Calculated properties

compound  symmetry  functional  electron band mass [m_0]
CrMgO10Si4  P4/ncc, tetragonal  r2SCAN+U  0.64
Zr2Br3Cl  Pmn21  r2SCAN+rVV10  1.00
DyNa4Sc3Te8  R-3m, rhombohedral  r2SCAN+rVV10  0.67
Cl5CuMgNa2  Cmc2_1, orthorhombic  r2SCAN meta-GGA  0.39
Ac2N2Te  C2/c, monoclinic  r2SCAN meta-GGA  0.44
Ba5F20Nb3O3  P6_3/m, hexagonal  r2SCAN meta-GGA  3.60
SRO  P6_3mc, hexagonal  r2SCAN meta-GGA  2.60
Mg2ZnF6  P-3m1  r2SCAN meta-GGA  0.56